Within r2SCAN+rVV10, a surface Zr atom (bonded to 6 O, and to N of the adsorbate; 1.5 Å below the adsorbate-free surface's top heavy atom) beside intact adsorbed NEt3 on hydroxyl-covered monoclinic ZrO2(-111) with a bridging OH density of 4.5 × 10¹⁴ cm⁻² (adsorbed at an areal density of 0.75/nm²) is found to have a shortest bond length Zr-O of 2.05 Å, a longest bond length Zr-O of 2.35 Å and a bond length Zr-N (to the adsorbate) of 2.81 Å.